YTiSe (space group P4/nmm)
functional: TM
density of states N(E) averaged over approximately EF ± 0.2 eV: 0.622 states/eV per atom
spin polarisation in the vicinity of the Fermi level: -60.32 %
highest spin magnetic moment among all atomic sites: 0.510 Bohr magnetons

tetragonal ZrGeO4 (space group No. 141), +0.5% biaxial strain in the (001) plane
functional: r2SCAN
calculated smallest valence-to-conduction band gap at the same k-point: 5.111 eV